Computed values

crystal; symmetry; theory; result
BeB2H6; Ibam, orthorhombic; r²SCAN+rVV10 shifted to the HSE06 gap; "RI (long-wavelength limit) 1.69; optical dielectric constant 2.84; real refractive index (589 nm) 1.71; static electronic birefringence 0.140; birefringence (λ = 589 nm) 0.152; reciprocal dispersive power 42"
C6H4Cu2N4S2; P21/c; r²SCAN+rVV10 shifted to the HSE06 gap; "RI (long-wavelength limit) 2.05; optical dielectric constant 4.19; real refractive index (589 nm) 2.30; static electronic birefringence 0.510; birefringence (λ = 589 nm) 0.388; energy at which direct absorption first reaches 1 per micrometre 2.12 eV"
C10H24AlNO; P-1, triclinic; r²SCAN+rVV10 shifted to the HSE06 gap; "RI (long-wavelength limit) 1.60; optical dielectric constant 2.56; real refractive index (589 nm) 1.62; static electronic birefringence 0.018; birefringence (λ = 589 nm) 0.018; reciprocal dispersive power 54"
CaLa2ZrO6; R3; r²SCAN shifted to the HSE06 gap; "RI (long-wavelength limit) 1.98; optical dielectric constant 3.93; real refractive index (589 nm) 2.02; static electronic birefringence 0.048; birefringence (λ = 589 nm) 0.051; reciprocal dispersive power 40"